* Ni6Au3Zn2Cu (C2/m): rev-vdW-DF2 (remark: doubtful: it includes the strain energy of another functional's geometry) Ni₂AuZn–Ni₂AuCu mixing energy (P4/mmm endmembers as reference) 6.524 meV per atom